{"formula": "Zn2SiGeP4", "sg": "I-4", "xc": "DFT (PBEsol)", "remark": "doubtful", "mean electronic dielectric constant ε∞": 11.54, "orientationally averaged refractive index in the long-wavelength limit": 3.398}
{"formula": "In2Al2PAs3", "sg": "Amm2", "xc": "mBEEF", "theoretical largest energy gap near the Fermi level [eV]": 1.394, "theoretical energy separation between the highest filled and lowest empty states [eV]": 1.394}
{"formula": "Sn₇Ge₄Si", "sg": "P3m1, trigonal", "xc": "r²SCAN+SOC", "density of states N(E) averaged over approximately EF ± 0.4 eV [states/eV per atom]": 0.095}
{"formula": "Ti₂N (dititanium nitride)", "sg": "P3̄1m, trigonal", "case": "(101̄1) facet, 6.5 Å thick film", "xc": "DFT (PBEsol)", "WF [eV]": 3.00}
{"formula": "Ca2AgZn2P3", "sg": "P63/mmc", "xc": "hybrid DFT (HSE06)", "theoretical largest energy gap near the Fermi level [eV]": 0.412, "theoretical energy separation between the highest filled and lowest empty states [eV]": 0.412}
{"formula": "(100) PtNi₃Al₄ surface", "sg": "I4/mmm, tetragonal", "case": "8.2 Å thick film", "xc": "DFT (r2SCAN)", "density of states N(E) averaged over approximately EF ± 0.2 eV [states/eV per atom]": 0.438}
{"formula": "AgMnO₂", "sg": "C2/m, monoclinic", "case": "neutral manganese vacancy, cell size N_atoms = 36", "xc": "r²SCAN+rVV10", "remark": "not the ground state", "cell spin magnetic moment [μB]": 29, "maximum local spin moment [μB]": 3.493}
{"formula": "Si2SSe3", "sg": "Cm", "case": "Cl substituting for Se (site 3 of 3), 1 in 18", "xc": "HSE06+D3", "theoretical largest energy gap near the Fermi level [eV]": 2.272, "theoretical energy separation between the highest filled and lowest empty states [eV]": 0.713, "cell spin magnetic moment [μB]": 1, "maximum local spin moment [μB]": 0.141}
{"formula": "Hf₄Nb₂Al₃C₃", "sg": "C2/c, monoclinic", "case": "neutral carbon interstitial, cell size N_atoms = 24", "xc": "optB88-vdW", "density of states N(E) averaged over approximately EF ± 0.4 eV [states/eV per atom]": 0.376}
{"formula": "V3WAl2C2", "sg": "P3m1", "case": "Nb substituting for V (site 3 of 3), 1 in 12", "xc": "DFT (r2SCAN)", "density of states N(E) averaged over approximately EF ± 0.4 eV [states/eV per atom]": 0.542}
{"formula": "Zr₃SSe₄Te", "sg": "P3m1, trigonal", "case": "neutral selenium on the tellurium site, cell size N_atoms = 36", "xc": "MS0", "density of states N(E) averaged over approximately EF ± 0.4 eV [states/eV per atom]": 0.125}
{"formula": "(112̄0) NbV₂C₂ surface", "sg": "R3̄m, rhombohedral", "case": "6.0 Å thick film", "xc": "HSE03", "WF [eV]": 3.56}
{"formula": "Pb₇S₄Se₃", "sg": "C2/m, monoclinic", "case": "neutral selenium on the lead site (site 4 of 4), 42-atom supercell, referenced to the pure elements", "xc": "PET-OMAD-S (machine-learned potential)", "E_f [eV]": 2.20}
{"formula": "Y₅Ge₃", "sg": "P6₃/mcm, hexagonal", "case": "palladium replacing germanium, sublattice concentration 1/12", "xc": "hybrid DFT (HSE06)", "density of states N(E) averaged over approximately EF ± 0.4 eV [states/eV per atom]": 0.487}
{"formula": "(010) InGa₃P₂As₂ surface", "sg": "Cm, monoclinic", "case": "4.0 Å thick film", "xc": "DFT (r2SCAN)", "surface energy γ [J m-2]": 0.59}
{"formula": "(110) TiTa₂ surface", "sg": "I4/mmm, tetragonal", "case": "13.9 Å thick film", "xc": "hybrid DFT (HSE06)", "remark": "doubtful: it includes the strain energy of another functional's geometry", "surface energy γ [J m-2]": 2.30}